DFT results

CaPd3Ga5 [Cmcm]
functional: DFT-r2SCAN
nearest-neighbour Pd–Ga distance: 2.47 Å
nearest-neighbour Ga–Ga distance: 2.52 Å
nearest-neighbour Ca–Pd distance: 3.26 Å

RbSi3As3 [Pbam]
functional: r²SCAN+rVV10
nearest-neighbour Si–As distance: 2.33 Å
nearest-neighbour Si–Si distance: 2.33 Å
nearest-neighbour Rb–As distance: 3.53 Å

BeLaH5 [Imm2]
functional: DFT-r2SCAN
nearest-neighbour Be–H distance: 1.47 Å
nearest-neighbour La–H distance: 2.39 Å

Ti2CoAs [P21/m]
functional: DFT-r2SCAN
nearest-neighbour Co–As distance: 2.37 Å
nearest-neighbour Ti–Co distance: 2.44 Å

Cu3Rh2Y [P6/mmm]
functional: DFT-r2SCAN
nearest-neighbour Cu–Cu distance: 2.49 Å
nearest-neighbour Rh–Cu distance: 2.58 Å
nearest-neighbour Y–Rh distance: 2.88 Å

YZrS [P4/nmm]
functional: DFT-r2SCAN
nearest-neighbour Zr–S distance: 2.68 Å
nearest-neighbour Y–S distance: 2.78 Å

AgPtLa2Ge4 [Amm2]
functional: DFT-r2SCAN
nearest-neighbour Pt–Ge distance: 2.47 Å
nearest-neighbour Ag–Ge distance: 2.50 Å
nearest-neighbour La–Ge distance: 3.25 Å
nearest-neighbour La–Ag distance: 3.33 Å

PdHgRb2I6 [I4/mmm]
functional: r²SCAN+rVV10
nearest-neighbour Pd–I distance: 2.65 Å
nearest-neighbour Hg–I distance: 2.69 Å
nearest-neighbour Rb–I distance: 4.13 Å

IrAgK2Cl6 [R-3]
functional: r²SCAN+rVV10
nearest-neighbour Ir–Cl distance: 2.36 Å
nearest-neighbour Ag–Cl distance: 2.67 Å
nearest-neighbour K–Cl distance: 3.10 Å

Sc5BTe4 [I4/m]
functional: DFT-r2SCAN
nearest-neighbour Sc–B distance: 2.35 Å
nearest-neighbour Sc–Te distance: 2.91 Å

NpNiRa2O6 [Fm-3m]
functional: r²SCAN+U
nearest-neighbour Np–O distance: 2.08 Å
nearest-neighbour Ni–O distance: 2.13 Å
nearest-neighbour Ra–O distance: 2.98 Å

MoFe4Ir15 [P4/mmm]
functional: DFT-r2SCAN
nearest-neighbour Fe–Ir distance: 2.66 Å
nearest-neighbour Ir–Ir distance: 2.69 Å
nearest-neighbour Mo–Ir distance: 2.70 Å